MoReS4, free-standing 2D crystal, ε = +1% along the shortest lattice translation, zero transverse strain by DFT (PBEsol) -> average DOS within approximately ±0.2 eV of the Fermi level 0.525 states/eV per atom, energy relative to the unstrained structure 0.985 meV/atom, 2D uniaxial stress σ (positive in tension) 1.004 N/m
SnAl7 [P4/mmm] by WC (remark: doubtful) -> average DOS within approximately ±0.2 eV of the Fermi level 0.389 states/eV per atom